Simulation summary

In2Al6Sb5As3 (space group P3m1), -0.5% biaxial strain in the (0001) plane by DFT (r2SCAN) => median energy of the optical transitions 4.026 eV, energy relative to the unstrained cell 0.571 meV/atom, mean in-plane stress, positive in tension -0.650 GPa
ordered BeZnS0.5Te1.5 (space group Pmm2), at a pressure of 1.5 GPa by TASK => median energy of the optical transitions 6.508 eV